Computed values

[ωB97M-V//ωB97X-D3(BJ)] gas-phase dissociative ionization e⁻ + nOctSH → CH3CH2CH2CH2CH2CH2CH2CHSH + H⁺ + 2 e⁻, parent molecule: 1-octanethiol (remark: not checked against measurements): thermochemical threshold energy at 0 K = 17.41 eV
[ωB97M-V//ωB97X-D3(BJ)] gas-phase ion-pair formation e⁻ + GaMe2Et → GaMeEt⁺ + CH3⁻ + e⁻ (remark: not checked against measurements): thermochemical threshold energy at 0 K = 8.99 eV
[B2GP-PLYP-D3(BJ)//ωB97X-D3(BJ)] gas-phase dissociative ionization e⁻ + GaH(OEt) → GaH⁺ + OEt + 2 e⁻ (remark: not checked against measurements; a structure keeps a stray imaginary mode): thermochemical threshold energy at 0 K = 10.77 eV
[ωB97M-V//ωB97X-D3(BJ)] the gas-phase dissociative ionization e⁻ + Cu(PF3) → Cu⁺ + PF3 + 2 e⁻ (remark: not checked against measurements): thermochemical threshold energy at 0 K = 7.95 eV
[ωB97M-V//ωB97X-D3(BJ)] the gas-phase ion-pair formation e⁻ + LaCl3(PH3) → LaCl3⁻ + PH3⁺ + e⁻ (remark: not checked against measurements): thermochemical threshold energy at 0 K = 9.12 eV
[ωB97M-V//ωB97X-D3(BJ)] dissociative ionization of gas-phase SOCl by electron impact to give SO⁺ + Cl + 2e⁻ (remark: not checked against measurements): thermochemical threshold energy at 0 K = 12.67 eV
[r2SCAN-D4//ωB97X-D3(BJ)] dissociative electron ionisation of an isolated BF2(OH2) molecule giving neutral BF(OH2), F⁺ and 2 outgoing electrons (remark: not checked against measurements; a ligand is only loosely held, with no true bond): thermochemical threshold energy at 0 K = 22.98 eV
[B2GP-PLYP-D3(BJ)//ωB97X-D3(BJ)] gas-phase dissociative electron attachment e⁻ + MoCpH2 → MoH2 + Cp⁻ (remark: not checked against measurements): thermochemical threshold energy at 0 K = 1.81 eV
[PBE0-D3(BJ)//ωB97X-D3(BJ)] loss of H⁻ from HOCl on gas-phase electron attachment to leave neutral ClO (remark: not checked against measurements): thermochemical threshold energy at 0 K = 3.22 eV
[r2SCAN-D4//ωB97X-D3(BJ)] the gas-phase dissociative ionization e⁻ + Rh(C5Me5) → Rh + C5Me5⁺ + 2 e⁻ (remark: not checked against measurements; a ground state's spin is unsure; an atom's spin-orbit lowering may be too small): thermochemical threshold energy at 0 K = 9.51 eV
[B2GP-PLYP-D3(BJ)//ωB97X-D3(BJ)] gas-phase dissociative ionization e⁻ + SiCl3(StBu) → SiCl2(StBu) + Cl⁺ + 2 e⁻ (remark: not checked against measurements): thermochemical threshold energy at 0 K = 17.42 eV
[PBE0-D3(BJ)//ωB97X-D3(BJ)] gas-phase dissociative electron attachment e⁻ + SiH2Me → SiHMe + H⁻ (remark: not checked against measurements): thermochemical threshold energy at 0 K = 2.38 eV